Simulation summary

Task: estimate the result of a mean-field microkinetic model on optB88-vdW//rev-vdW-DF2 (worse than guessing on published processes) for thermal atomic layer deposition of Ir by exposing Ir(211) to (η⁵-C₅H₄Et)Ir(η⁴-1,3-C₆H₈), O2 and H2 in that order (doses: 10 Pa for 2 s then 100 Pa for 10 s then 100 Pa for 10 s, with 5 s purges, chd: 1,3-cyclohexadiene) (remark: this model missed its lab check; every site acts as a step edge in the model; the precursor already loosens a ligand as it lands; the model has no sink for the precursor's carbon, so any that stays limits growth; self-limited growth; the outcome rests on a by-product's vapour pressure, which is very unsure; growth that counts as self-limited may still rise with the dose).
Answer: net Ir gain per ALD cycle at a substrate temperature of 400 °C 13 atoms/nm²

Q: What does LAK on r²SCAN geometries give for an O atom (bonded to 2 Ga and 1 Zn; 3.05 Å from the defect) at an O vacancy (charge +2; the missing O was bonded to 2 Ga and 1 Zn; nearest metals Ga at 2.3 Å, Ga at 2.5 Å, Ga at 2.6 Å, Zn at 3.1 Å and Ga at 3.4 Å) in amorphous Ga-Zn oxide (Ga:Zn = 2:1) (remark: such values missed their lab check; a learned potential made the glass)?
A: The ¹⁷O C_Q is 6.03 MHz.

Q: What does r²SCAN molecular dynamics give for the recoil ejection of TiH from the surface of H-modified TiN(100) (11.2 H nm⁻² added to the bare surface) (simulated at 0 K in a 0.71 nm² cell, one trajectory: TiH (4 Ti-N and 1 Ti-H bonds to the surface, Ti 2.67 Å below the highest atom) kicked as a whole along the outward normal with 8.857 eV)?
A: The attractive force drawing TiH back to the surface after 107.63 fs is 0.57 eV/Å, the attractive force drawing TiH back to the surface after 139.13 fs is 0.32 eV/Å, the attractive force drawing TiH back to the surface after 176.63 fs is 0.21 eV/Å and the attractive force drawing TiH back to the surface after 218.63 fs is 0.11 eV/Å.

Task: estimate the DD-PBE0 on HSE06 geometries result for Cd substituting for Si (Cd_Si) in α-quartz silica (charge -1, spin 1/2, about C1 symmetry, nucleus: Si with 4 O at 1.57 to 1.64 Å, 4.13 Å from the atom with the most spin) (remark: the isotropic part lacks core polarization).
Answer: A_iso(²⁹Si) 0.19 MHz and anisotropic ²⁹Si hyperfine constant b (A∥ = a + 2b) -0.23 MHz

Task: estimate the TASK on r²SCAN+rVV10 geometries result for Ru-doped 2H-MoS2 (P63/mmc) with 4.17% of Mo sites substituted (7.7×10²⁰ cm⁻³) (bulk layered, fixed cell of the undoped crystal (r2SCAN+rVV10), periodic neutral dopants, C2v site, SOC excluded) (remark: not checked against measurements; another form is close in energy, and other methods may prefer it; the valence band edge is ill-defined).
Answer: computed mean energy of the second-lowest impurity band in the gap above the valence band edge 1.06 eV, computed bottom of the second-lowest impurity band in the gap above the valence band edge 0.82 eV, computed maximum energy of the second-lowest defect band in the gap above the VBM 1.24 eV, band filling of the second-lowest impurity band inside the gap 0.0 %, second-lowest in-gap impurity-band weight on Ru 23 % and projection onto Ru's neighbours of the second-lowest in-gap impurity band 14 %

Task: estimate the ωB97M-V on a saddle from the learned potential OrbMol-v2 result for the gas-phase abstraction GeH4 + F → GeH3 + HF (remark: not checked against measurements; DFT didn't confirm this saddle).
Answer: electronic energy of the doublet transition state relative to the separated reactants -2.7 kJ mol⁻¹

Task: estimate the r²SCAN+rVV10 result for a short-circuited thin-film capacitor of (001)-oriented P4mm PbTiO3 contacted by the RuO2 planes of two SrRuO3(001) electrodes (17 cation planes thick, ending in PbO, cubic perovskite SrRuO3 strained to fit the film, abrupt single-domain model, with La in place of all the outermost cations at its top interface, polarized away from the top interface, reached by spontaneous reversal from the opposite polarity) (remark: not checked against measurements; carriers spilled into the film in r2SCAN+rVV10, so barriers and fields reflect a pinned band edge, not the interface).
Answer: zero-field polarization P_z of the local structure in the middle of the film 78.8 μC/cm2

Task: estimate the r²SCAN+rVV10 result for ZrO2 in the polar orthorhombic Pca2_1 phase ((101) orientation, +1% biaxial strain, uniform P reversal, +P → tetragonal → -P) (remark: this method missed its lab check; real films switch at far lower fields).
Answer: intrinsic switching field from the maximum slope of the energy path, forward 10.2 MV/cm and theoretical intrinsic coercivity from the steepest slope of the polarization-reversal path, backward 10.1 MV/cm

Task: estimate the ωB97M-V//ωB97X-D3(BJ) result for the gas-phase silylation MoH2Cp2 + Si2Cl6 → MoH(SiCl3)Cp2 + SiHCl3 (remark: not checked against measurements; part of the path wasn't followed, so the barrier may be higher).
Answer: enthalpic barrier at 298 K from infinitely separated reactants along the singlet reaction path 80.3 kJ mol⁻¹

Q: What does CCSD(T)//ωB97X-D3(BJ) give for the gas-phase DEA channel yielding allyl⁻ and SnCl3 from Sn(allyl)Cl3 (remark: not checked against measurements)?
A: The thermodynamic threshold energy at 0 K is 1.87 eV.

Task: estimate the RPBE//r²SCAN+rVV10 result for the etch step (*Si)2(*SiCl)Si• + Cl2(g) → (*Si)2(*SiCl)SiCl + Cl(g) (the dangling bond taking Cl from Cl2) on Si(100)-(2×1), with one Cl on each dimer atom (1.18 nm² cell) (remark: r2SCAN+rVV10 missed its lab check on barriers; a higher saddle may lie on the way; a state is metallic, and so sensitive to the k-mesh; semilocal DFT tends to lower or remove radicals' barriers; the by-product is still bonded).
Answer: reverse activation barrier with respect to the adsorbed final state 2.18 eV and overall energy barrier (largest increase from any state to a subsequent one, including desorption) 0.51 eV

Task: estimate the rev-vdW-DF2 result for AlCl3 adsorbed on the PF3-precovered (3.2 nm⁻²), Al/Ni-terminated NiAl(110) surface (supercell area of 0.94 nm²) (remark: this method missed its lab check on clean surfaces).
Answer: chemisorption or physisorption energy (negative if bound) -1.33 eV and change in adsorption energy relative to the clean surface (positive = weaker binding) 0.36 eV

Q: What does transition-state theory on r²SCAN+rVV10 give for the reaction Si-H + NH3 → Si-NH2 + H2 of one molecule with one Si-H bond in silicon-rich hydrogenated amorphous silicon nitride (SiN:H) with 13% H (modelled as Si52N56H16) (at one 1.48 Å bond picked for a low transition state, with the attacked Si bonded to 1 H and 3 N, and the leaving H to 1 Si) (remark: not checked against measurements; the glass is a bond-switching model; other bonds change too; may be several orders of magnitude too high; rough, as the saddle's unstable mode wasn't resolved; a higher saddle may lie on the way; no tunnelling or back reaction)?
A: The reaction rate per bond at 25 °C in equilibrium with a gas reservoir at 1 bar (log10 of the value in s⁻¹) is -8.7.

Task: estimate the PBEsol result for atomic site-swapping disorder in cobalt disilicide (CoSi2) (Fm-3m) (long-range order parameter S = 0.50 (S = 1 fully ordered, S = 0 fully random), ferromagnetic starting moments) (remark: the lattice partly rebuilt itself on relaxing; a cell changed shape, which a film might not allow; not fully relaxed).
Answer: site-averaged absolute magnetic moment 0.02 μ_B and largest absolute magnetic moment on any atom 1.27 μ_B

Task: estimate the HISS result for a Fe interstitial defect (Fe_i) in baddeleyite-type hafnia (M_tot = 4 μ_B at q = +2, M_tot = 3 μ_B at q = +1) (remark: such barriers missed their lab check, and real ones can be far lower).
Answer: classical activation energy for electron capture at charge +2, from the CC diagram 0.61 eV and Marcus barrier for electron capture in charge state +2 0.54 eV

Task: estimate the r2SCAN result for Ag migration by the vacancy mechanism in Ti3SiC2 (P63/mmc) (on Si's site, paired with a vacancy of Si).
Answer: QTAIM charge of Ag in the ground-state configuration -0.92 e, μ(Ag) in the lowest-energy state 0 μ_B, relaxation volume in the lowest-energy state 6.7 Å3, d_min(Ag-Ti) in the lowest-energy configuration 2.77 angstrom and d_min(Ag-Si) in the lowest-energy configuration 2.89 angstrom